- initially clean GaAs(110) with 4.4 adsorbed HBr molecules per nm², reaction HBr(g) → HBr(surface, split or whole), periodic surface cell, 1.35 nm² in area: RPBE//r2SCAN+rVV10 (remark: r2SCAN+rVV10 missed its lab check on metals) mean reaction energy between zero coverage and this coverage -0.90 eV, mean ΔE$_{rxn}$ from 2.2 nm⁻² up to this coverage -0.91 eV